[HSE06-D3(BJ)//r²SCAN+rVV10] clean MgO(100) surface, etch step NF3(g) → F (on 1 Mg) + NF2 (on 3 Mg and 1 O) (NF3 breaking its N-F bond), 1.41 nm² cell: computed electronic band gap of the thin slab prior to the step, with surface states included = 4.86 eV, E_HOMO (slab, before reaction, vs. vacuum) = -6.12 eV, position of the slab's lowest empty level prior to reaction, with the vacuum level set to zero = -1.26 eV, computed electronic gap of the thin slab model at the TS geometry, counting surface states = 2.96 eV, computed gap between the highest occupied and lowest unoccupied levels of the thin slab with adsorbed products, including surface states = 4.56 eV